Computed values

According to PET-OMAD-S (machine-learned potential), a neutral Hf vacancy in HfMoN2 (P-6m2) (32-atom cell, from the pure elements) has a formation energy of 3.2 eV. At the r2SCAN meta-GGA level, Se_Na⁰ in Na2SeO4 (Fddd, No. 70) (28-atom host supercell, chemical potentials taken from the elemental phases) shows a formation energy of 5.9 eV. According to r2SCAN+rVV10, V_S⁰ in TiSn2SSe5 (P3m1, No. 156) (36-atom host supercell, chemical potentials taken from the elemental phases) (remark: doubtful: it includes the strain energy of another functional's geometry) has a formation energy of 1.9 eV. According to GGA-PBE, Li_i⁰ in GeSi2 (Cm, No. 8) (36-site supercell, μ_Ge at the Ge-rich limit) (remark: doubtful: it includes the strain energy of another functional's geometry) has a formation energy of 0.3 eV. At the PBE+D3(BJ) level, V_In⁰ (site 1 of 3) in In3GaSe3S (P3m1, No. 156) (32-atom host supercell, chemical potentials taken from the elemental phases) shows a formation energy of 2.5 eV. At the GGA-PBE level, V_N⁰ (next to 1 In and 3 Sc) in ScIn3Al2N6 (P3m1, No. 156) (36-atom host supercell, chemical potentials taken from the elemental phases) shows a formation energy of 2.9 eV. At the GGA-PBE level, V_O⁰ (site 1 of 6) in ZnSiO3 (Cm, No. 8) (40-atom host supercell, chemical potentials taken from the elemental phases) (remark: doubtful: the cells may differ in a second way, such as a distortion that only some of them made, so their differences needn't come from the stated change) shows a formation energy of 5.1 eV. At the PET-OMat-S (machine-learned potential) level, Ti_Ta⁰ in TaTi3Si4 (Pmmm, No. 47) (32-atom host supercell, chemical potentials taken from the elemental phases) shows a formation energy of -0.6 eV. At the r2SCAN+D3(BJ) level, a neutral Sn vacancy (next to 3 S and 3 Se) in Sn3GeS4Se4 (P-3m1) (36-atom cell, from the pure elements) shows a formation energy of 2.2 eV. According to PBEsol+D3, O_i⁰ in Be5ZnO6 (Cm, No. 8) (36-atom host supercell, chemical potentials taken from the elemental phases) (remark: doubtful: it includes the strain energy of another functional's geometry) has a formation energy of 2.4 eV. At the PET-OMat-S (machine-learned potential) level, V_Si⁰ (site 2 of 2) in Ge5Si (R3, No. 146) (24-site supercell, μ_Si at the Si-rich limit) shows a formation energy of 2.4 eV. At the optB86b-vdW level, V_Mg⁰ (site 6 of 8) in MgS (P3m1, No. 156) (64-site supercell, μ_Mg at the Mg-rich limit) (remark: doubtful: it includes the strain energy of another functional's geometry) shows a formation energy of 6.1 eV.